First-principles data

## ordered Sn0.5Ge0.5Se0.125S0.125Te0.75 in Pm, #6
PET-OMat-S (machine-learned potential) results
shear modulus (Hill average): 15.83 GPa
Young's modulus (Hill average): 40.23 GPa
highest zone-centre vibration of the computed cell: 200.2 cm⁻¹
Poisson's ratio (Hill average): 0.270
longitudinal speed of sound in a polycrystal: 2.943 km/s
transverse speed of sound in a polycrystal: 1.651 km/s

## NaAlSe2 in I4/mcm, (100) surface, 15.1 Å film
r2SCAN+D3(BJ)-ATM results
electron affinity: 3.32 eV

## MgNiSi in P4/nmm, #129, (100) face, 5.8 Å slab
PBEsol results
surface energy: 1.40 J/m2

## Sr2OTe in Cmcm, #63, (110) face, 16.2 Å slab
MS-B86bl results
remark: doubtful: it includes the strain energy of another functional's geometry
surface energy: 0.57 J/m2

## α-cristobalite silicon dioxide in P4_12_12, #92, (101) face, 4.1 Å slab
PET-MAD-S 1.6+D3(BJ) (machine-learned potential) results
surface energy: 0.70 J/m2
expt.: SiO2 (phase not stated): mean surface energy 0.287 J/m²

## SrV3O7 in Pmmn, #59, Fe_V (10-fold site), with 8.33% iron
HSE06 results
lattice constant a: 5.295 Å
lattice constant b: 10.35 Å
lattice constant c: 5.671 Å
mean distance from the doped site to its nearest neighbour: 1.706 Å
change in volume per atom: 0.917 %

## ordered RhAs0.5Sb0.5 in P2_1/c, #14, (001) face, 5.8 Å slab
r2SCAN+SOC results
remark: doubtful: it includes the strain energy of another functional's geometry
surface energy: 1.50 J/m2

## A15 Ta3Au, Sc_Ta, with 16.7% scandium
OFR2 results
density of states within about 0.4 eV of the Fermi level: 0.847 states/eV per atom

## TlIn5S6 in P2_1/m, #11, Cd_Tl, site fraction 1/4
HSE06 results
calculated widest gap near the Fermi level: 1.677 eV
calculated gap between filled and empty levels: 0.000 eV

## LaYPt2 in Amm2, #38, Ca_La, site fraction 1/6
r²SCAN results
lattice constant a: 4.500 Å
lattice constant b: 3.861 Å
lattice constant c: 10.80 Å
mean distance from the doped site to its 7 nearest neighbours: 3.052 Å
change in volume per atom: -0.942 %

## CoNi3Mn4 in Im-3m, #229
PET-OMat-S (machine-learned potential) results
shear modulus (Hill average): 65.86 GPa
Young's modulus (Hill average): 174.3 GPa
highest zone-centre vibration of the computed cell: 273.4 cm⁻¹
energy of mixing from NiMn and CoMn in the Pm-3m structure: -1.672 meV/atom
Poisson's ratio (Hill average): 0.323
longitudinal speed of sound in a polycrystal: 5.714 km/s

## Mg2CdSc6In3 in C2/m, #12
r²SCAN results
volume: 22.3 Å³/atom